Computed values

| Crystal | Symmetry | Case | Functional | Remark | Result |
|---|---|---|---|---|---|
| CoInRe | No. 107 | - | LDA | - | D(E) averaged from about 0.2 eV below to about 0.2 eV above EF 1.129 states/eV per atom; average Fermi velocity 2.311 10⁵ m/s; G_VRH 71.73 GPa; Young's modulus E in the Hill approximation 193.2 GPa; elastic modulus C11 323.4 GPa; elastic modulus C12 159.0 GPa |
| Al6TiW2 | No. 21 | external pressure of 6 GPa | LDA | - | D(E) averaged from about 0.2 eV below to about 0.2 eV above EF 0.790 states/eV per atom |
| CLu5Se4 | No. 87 | - | AM05 | - | D(E) averaged from about 0.2 eV below to about 0.2 eV above EF 0.422 states/eV per atom |
| Mo3Ga4 | Immm | - | r2SCAN | - | D(E) averaged from about 0.2 eV below to about 0.2 eV above EF 0.484 states/eV per atom |
| AlSSbSi | No. 156 | in the unit cell of AlAsSiS | rev-vdW-DF2 | - | D(E) averaged from about 0.2 eV below to about 0.2 eV above EF 0.157 states/eV per atom; average Fermi velocity 4.711 10⁵ m/s |
| PbTe2Zn | No. 156 | in the unit cell of HgZnTe2 | PBEsol | - | D(E) averaged from about 0.2 eV below to about 0.2 eV above EF 0.142 states/eV per atom |
| Ca2IrO6Ru | No. 12 | - | PBEsol | - | D(E) averaged from about 0.2 eV below to about 0.2 eV above EF 0.622 states/eV per atom; electron spin polarization in an energy window around EF -4.00 %; maximum spin magnetic moment on a single atom 0.205 μB |
| Ni5AgSe | P4/mmm | - | optB88-vdW | - | D(E) averaged from about 0.2 eV below to about 0.2 eV above EF 0.983 states/eV per atom |
| AuInPd4 | No. 12 | - | vdW-DF-C09 | - | D(E) averaged from about 0.2 eV below to about 0.2 eV above EF 0.442 states/eV per atom |
| HfCo8 | I4/mmm | - | HSE06 | - | D(E) averaged from about 0.2 eV below to about 0.2 eV above EF 0.330 states/eV per atom; electron spin polarization in an energy window around EF -19.86 %; maximum spin magnetic moment on a single atom 1.952 μB |
| Al4AuNi | No. 156 | - | SCAN | doubtful | D(E) averaged from about 0.2 eV below to about 0.2 eV above EF 0.328 states/eV per atom |
| Fe6AlGaB | P-6 | spins ferromagnetic | MS-PBEl | - | D(E) averaged from about 0.2 eV below to about 0.2 eV above EF 0.618 states/eV per atom; electron spin polarization in an energy window around EF -49.49 %; maximum spin magnetic moment on a single atom 2.496 μB |